{"formula": "La1 Sn1", "sg": "Cmcm", "xc": "MACE-MPA-0 (machine-learned potential)", "average volume per atom [Å³/atom]": 32}
{"formula": "Ge1 Si3", "sg": "P-6m2", "case": "(0001) biaxial strain, ε = -3%", "xc": "r2SCAN meta-GGA", "cell length a [Å]": 3.750, "lattice parameter c [Å]": 12.90, "volumetric mass density [g/cm3]": 3.315, "nearest-neighbor distance averaged over all atoms [Å]": 2.325, "shortest Si–X distance (X in the first shell) [Å]": 2.316, "largest Si–ligand distance in the first coordination shell [Å]": 2.399}
{"formula": "Ag1 K1 S1 Se1 Zn1", "sg": "P-1", "xc": "SOGGA", "average volume per atom [Å³/atom]": 24}
{"formula": "Ag1 As2 Ba2 Cu1", "sg": "P-6m2", "xc": "AM05", "density of states within about 0.2 eV of the Fermi energy [states/eV per atom]": 0.077}
{"formula": "Hf2 In5 Li4 Zn1", "sg": "I4/mmm", "xc": "optB86b-vdW", "density of states within about 0.4 eV of the Fermi energy [states/eV per atom]": 0.384}
{"formula": "Pt2 Si2 Zn1", "sg": "C2/m", "xc": "r2SCAN+SOC", "formation energy [eV per atom]": -0.5}
{"formula": "Rh3 Sb1", "sg": "Pm-3m", "case": "(001) biaxial strain, ε = +2.4%", "xc": "PET-OMat-S (machine-learned potential)", "wavenumber of the lowest-lying optical phonon at the Brillouin zone centre (negative if imaginary) [cm-1]": 93.54}
{"formula": "Be1 Se1 Te1 Zn1", "sg": "Pmc2_1", "xc": "DFT (PBEsol)", "relative permittivity εr (electronic contribution, averaged over directions)": 7.519, "mean long-wavelength refractive index": 2.742}
{"formula": "Ag1 Ba1 S3 Y1", "sg": "Cmcm", "xc": "DFT-LDA", "wavenumber of the lowest-lying optical phonon at the Brillouin zone centre (negative if imaginary) [cm-1]": 57.97}
{"formula": "Br2 Si1 Y2", "sg": "R-3m", "xc": "DFT-LDA", "average volume per atom [Å³/atom]": 26}
{"formula": "Hf4 Pd1 Rh1", "sg": "P4/mmm", "xc": "PET-MAD-S 1.6 (machine-learned potential)", "wavenumber of the lowest-lying optical phonon at the Brillouin zone centre (negative if imaginary) [cm-1]": 58.51}
{"formula": "Ge1 I2 Sr4 Te1", "sg": "P2/m", "xc": "PBE0", "computed lowest direct band-gap energy E_dir [eV]": 1.336}